DFT results

[r2SCAN+rVV10] unsupported 6-cation-layer (001) slab cleaved from ferroelectric o-ZrO2 (Pca21), P ∥ c, 1×2 lateral cell, 2 OH⁻ on the positive end and 2 H⁺ on the negative end, 1 Zr replaced by Ta and 1 O replaced by N per 53 Å² cell, dopants in cation layer 1 counted from the negative face (remark: this method missed its lab check): segregation energy from the film's middle (negative if favorable) = -1.028 eV per Ta